First-principles data

crystal, symmetry, case, functional, remark, ⁶⁹Ga isotropic hyperfine coupling [MHz], dipolar hyperfine coupling T(⁶⁹Ga) (A∥ = A_iso + 2T) [MHz]
wurtzite GaN, P63mc, "F on N's site next to Mn on Ga's site, charge -1, spin 5/2, about C1 symmetry, nucleus: Ga with 4 N at 1.92 to 1.95 Å, 3.24 Å from the atom with the most spin", DD-PBE0 on HSE06 geometries, the isotropic part lacks core polarization, 10.9, 0.71
β-gallium(III) oxide, C2/m, "lithium atom occupying a gallium lattice site neighboring a carbon atom occupying an oxygen lattice site (LiGa–CO), charge +1, spin 1/2, on the Ga site with 6 O at a mean 2.00 Å and the O site with 4 Ga at a mean 2.01 Å, about Cs symmetry, nucleus: Ga with 5 O at 1.91 to 2.00 Å, 3.41 Å from the atom with the most spin, mean of 2 alike", PBEsol on HSE06 geometries, this charge is never the stable one; the isotropic part lacks core polarization, 30.0, 1.77
zinc-blende GaP, F-43m, "Cd on Ga's site next to a vacancy of P, charge +1, spin 1/2, about Cs symmetry, nucleus: Ga with 3 P at 2.32 Å, with the most spin, mean of 2 alike", DD-PBE0 on HSE06 geometries, this charge is never the stable one; the isotropic part lacks core polarization, 79.2, 33.1